Zr-doped Pca21 HfO₂, 50% of cation sites, with (010)-layered dopants occupying adjacent cation planes in sequence, zero stress, Hf₁₆Zr₁₆O₆₄ supercell, single domain, axis 1 ∥ long axis, axis 3 ∥ P (fluorite reference) by PBEsol (remark: not checked against measurements) → piezoelectric coefficient d33 -2.3 pm/V, piezoelectric coefficient d31 -2.4 pm/V, piezoelectric coefficient d32 -2.4 pm/V, piezoelectric coefficient d15 -2.7 pm/V, piezoelectric coefficient d24 8.4 pm/V, d33,f with in-plane substrate clamping, along c -3.83 pm/V
B-Y co-doped wurtzite AlN with 12.5% B and 12.5% Y on the cation sites, σ = 0, monodomain, single SQS configuration, Al₃₆B₆Y₆N₄₈ by LDA (remark: the same calculation in r2SCAN+rVV10 missed its lab check) → piezoelectric coefficient d33 12.0 pm/V, piezoelectric coefficient d31 -5.0 pm/V, piezoelectric coefficient d15 -4.7 pm/V, d33,f with in-plane substrate clamping, along c 7.29 pm/V
polar Pca2₁ phase of HfO₂ with 3.12 cat.% Y and 3.12 cat.% Nb, at zero stress, single quasirandom Hf₃₀YNbO₆₄ supercell without domain walls, tensor axes: 1 long axis, 3 along P (P = 0 in fluorite) by LDA (remark: not checked against measurements) → piezoelectric coefficient d33 -2.6 pm/V, piezoelectric coefficient d31 -1.6 pm/V, piezoelectric coefficient d32 -1.8 pm/V, piezoelectric coefficient d15 -1.7 pm/V, piezoelectric coefficient d24 7.7 pm/V, d33,f with in-plane substrate clamping, along c -3.76 pm/V
HfO₂ in the polar orthorhombic Pca2_1 structure with La replacing 12.5% and Ti replacing 6.25% of the cations, charge-balanced by vacancies on 3.12% of the O sites, at zero stress, single quasirandom Hf₂₆La₄Ti₂O₆₂ supercell without domain walls, tensor axes: 1 long axis, 3 along P (P = 0 in fluorite) by HSE06 (remark: not checked against measurements; the polar phase is strongly distorted; uncertain, as one strain is very soft; functionals disagree widely) → piezoelectric coefficient d33 -3.0 pm/V
wz-AlN with B on 16.7% of all cation sites, added plane by plane to adjacent (0001) layers, Al₄₀B₈N₄₈ periodic cell, no epitaxial constraint, relaxed lattice, free of domain walls by r²SCAN+rVV10 (remark: this method missed its lab check) → piezoelectric coefficient d33 5.1 pm/V, piezoelectric coefficient d31 -2.0 pm/V, piezoelectric coefficient d15 -2.7 pm/V, d33,f with in-plane substrate clamping, along c 3.99 pm/V
wurtzite-type AlN doped with hafnium on 2.08% of the cation sites and carbon on 2.08% of the anion sites, σ = 0, monodomain, single SQS configuration, Al₄₇HfCN₄₇ by HSE06 (remark: the same calculation in r2SCAN+rVV10 missed its lab check) → piezoelectric coefficient d33 6.3 pm/V, piezoelectric coefficient d31 -2.5 pm/V, piezoelectric coefficient d15 -2.5 pm/V, d33,f with in-plane substrate clamping, along c 4.77 pm/V
vacancy-compensated Sr-doped Pca2₁ Hf₀.₇₅Zr₀.₂₅O₂, Sr on 6.25% of cation sites and vacancies on 3.12% of O sites, at zero stress, single quasirandom Hf₂₃Zr₇Sr₂O₆₂ supercell without domain walls, tensor axes: 1 long axis, 3 along P (P = 0 in fluorite) by HSE06 (remark: not checked against measurements) → piezoelectric coefficient d33 -1.6 pm/V, piezoelectric coefficient d31 -2.8 pm/V, piezoelectric coefficient d32 -3.1 pm/V, piezoelectric coefficient d15 -5.7 pm/V, piezoelectric coefficient d24 4.6 pm/V, d33,f with in-plane substrate clamping, along c -3.37 pm/V
wurtzite-type Al₀.₆₇Sc₀.₃₃N doped with titanium on 8.33% of the cation sites and carbon on 8.33% of the anion sites, σ = 0, monodomain, single SQS configuration, Al₂₈Sc₁₆Ti₄C₄N₄₄ by LDA (remark: the same calculation in r2SCAN+rVV10 missed its lab check) → piezoelectric coefficient d33 54.6 pm/V, piezoelectric coefficient d31 -18.4 pm/V, piezoelectric coefficient d15 -1.7 pm/V, d33,f with in-plane substrate clamping, along c 21.28 pm/V
polar Pca2₁ phase of HfO₂ with 3.12 cat.% Sc and 3.12 cat.% Nb, at zero stress, single quasirandom Hf₃₀ScNbO₆₄ supercell without domain walls, tensor axes: 1 long axis, 3 along P (P = 0 in fluorite) by r²SCAN+rVV10 (remark: not checked against measurements) → piezoelectric coefficient d33 -2.0 pm/V, piezoelectric coefficient d31 -2.8 pm/V, piezoelectric coefficient d32 -1.9 pm/V, piezoelectric coefficient d15 -2.6 pm/V, piezoelectric coefficient d24 6.7 pm/V, d33,f with in-plane substrate clamping, along c -3.43 pm/V
vacancy-compensated Cd-doped Pca2₁ HfO₂, Cd on 3.12% of cation sites and vacancies on 1.56% of O sites, at zero stress, single quasirandom Hf₃₁CdO₆₃ supercell without domain walls, tensor axes: 1 long axis, 3 along P (P = 0 in fluorite) by PBEsol (remark: not checked against measurements) → piezoelectric coefficient d33 -1.7 pm/V, piezoelectric coefficient d31 -2.2 pm/V, piezoelectric coefficient d32 -2.2 pm/V, piezoelectric coefficient d15 -2.1 pm/V, piezoelectric coefficient d24 7.4 pm/V, d33,f with in-plane substrate clamping, along c -3.15 pm/V
vacancy-compensated Ni-doped Pca2₁ HfO₂, Ni on 9.38% of cation sites and vacancies on 4.69% of O sites, at zero stress, single quasirandom Hf₂₉Ni₃O₆₁ supercell without domain walls, tensor axes: 1 long axis, 3 along P (P = 0 in fluorite) by r²SCAN+rVV10 (remark: not checked against measurements) → piezoelectric coefficient d33 -2.1 pm/V, piezoelectric coefficient d31 0.2 pm/V, piezoelectric coefficient d32 -1.7 pm/V, piezoelectric coefficient d15 0.8 pm/V, piezoelectric coefficient d24 12.7 pm/V, d33,f with in-plane substrate clamping, along c -2.69 pm/V
polar Pca2₁ phase of Hf₀.₅Zr₀.₅O₂ with 6.25 cat.% La and 6.25 cat.% P, at zero stress, single quasirandom Hf₁₄Zr₁₄La₂P₂O₆₄ supercell without domain walls, tensor axes: 1 long axis, 3 along P (P = 0 in fluorite) by r2SCAN (remark: not checked against measurements; the polar phase is strongly distorted; a more distorted form of the stress-free polar phase is lower; uncertain, as one strain is very soft; functionals disagree widely) → piezoelectric coefficient d33 3.8 pm/V
polar Pca2₁ phase of ZrO₂ with 3.12 cat.% In and 3.12 cat.% Nb, at zero stress, single quasirandom Zr₃₀InNbO₆₄ supercell without domain walls, tensor axes: 1 long axis, 3 along P (P = 0 in fluorite) by r²SCAN+rVV10 (remark: not checked against measurements) → piezoelectric coefficient d33 -2.6 pm/V, piezoelectric coefficient d31 -3.3 pm/V, piezoelectric coefficient d32 -3.0 pm/V, piezoelectric coefficient d15 -3.2 pm/V, piezoelectric coefficient d24 8.5 pm/V, d33,f with in-plane substrate clamping, along c -4.55 pm/V
polar orthorhombic (Pca21) Hf0.5Zr0.5O2 with Ca on 6.25% of the cation sites and Nb on 12.5% of the cation sites, stress-free, one quasi-random Hf13Zr13Nb4Ca2O64 cell, single domain, axis 1 the long one and 3 along the polarization as counted from fluorite by LDA (remark: not checked against measurements) → piezoelectric coefficient d33 -3.6 pm/V, piezoelectric coefficient d31 -1.4 pm/V, piezoelectric coefficient d32 -2.5 pm/V, piezoelectric coefficient d15 -1.1 pm/V, piezoelectric coefficient d24 10.6 pm/V, d33,f with in-plane substrate clamping, along c -5.02 pm/V
vacancy-compensated Y-doped Pca2₁ ZrO₂, Y on 6.25% of cation sites and vacancies on 1.56% of O sites, at zero stress, single quasirandom Zr₃₀Y₂O₆₃ supercell without domain walls, tensor axes: 1 long axis, 3 along P (P = 0 in fluorite) by r²SCAN+rVV10 (remark: not checked against measurements) → piezoelectric coefficient d33 -2.6 pm/V, piezoelectric coefficient d31 -1.3 pm/V, piezoelectric coefficient d32 -3.4 pm/V, piezoelectric coefficient d15 -2.3 pm/V, piezoelectric coefficient d24 8.7 pm/V, d33,f with in-plane substrate clamping, along c -4.12 pm/V
wurtzite AlN with Dy on 16.7% of the cation sites, stress-free, one quasi-random Al40Dy8N48 cell, single domain by PBEsol (remark: the same calculation in r2SCAN+rVV10 missed its lab check) → piezoelectric coefficient d33 10.6 pm/V, piezoelectric coefficient d31 -4.6 pm/V, piezoelectric coefficient d15 -4.5 pm/V, d33,f with in-plane substrate clamping, along c 6.68 pm/V